Computed values

According to HSE06, a nearest-neighbor Hᵢ–Oᵢ pair in monoclinic ZrO₂ (charge 0, spin 1/2, about C1 symmetry, nucleus: Zr with 8 O at 2.06 to 2.31 Å, 2.2 Å from the atom with the most spin) (remark: this charge is never the stable one; the isotropic part is numerically unsure by about 3 MHz; the isotropic part lacks core polarization) has an isotropic component of the ⁹¹Zr hyperfine tensor of 15.0 MHz.